First-principles data

Task: estimate the r2SCAN+rVV10 result for the reaction Hacac → acac* + H* (by O-H scission; Hacac = acetylacetone (enol)) on amorphous Ta2O5 with 4.7 OH per nm² (1.27 nm² cell) (remark: one patch of a glass that a learned potential made; the slab has a lower form).
Answer: Bader net atomic charge of the reacting Ta at the saddle point 3.06 e and Bader net atomic charge of the reacting H at the saddle point 0.66 e

Task: estimate the r2SCAN+rVV10 result for the reaction Ta(NMe2)5 → Ta(NMe2)4* + NMe2* (Ta(NMe2)5 = pentakis(dimethylamido)tantalum) at a full inhibitor layer of bis(dimethylamino)dimethylsilane (bound by SiMe2(NMe2)2 → SiC6H17N2* + ½ H2; 1.9 per nm²), less one molecule per cell, on bare ruthenium(0001) (1.57 nm² surface unit cell) (remark: an unconfirmed saddle; the inhibitors move aside, over an unknown barrier).
Answer: Bader net atomic charge of the reacting Ta at the saddle point 2.25 e and Bader net atomic charge of the reacting N at the saddle point -1.08 e